DFT results

TiCo2As (space group No. 225) by r2SCAN meta-GGA → ρ 8.00 g/cc, decomposition energy ΔEd (compound minus competing phases) 341 meV atom⁻¹, cohesive energy per atom 4.56 eV/atom, total density of states (TDOS) at EF 0.36 per eV per atom
Rh2SbTe6 (space group Pm) by r²SCAN+rVV10 → ρ 7.60 g/cc, decomposition energy ΔEd (compound minus competing phases) 55 meV atom⁻¹, cohesive energy per atom 3.59 eV/atom, total density of states (TDOS) at EF 0.41 per eV per atom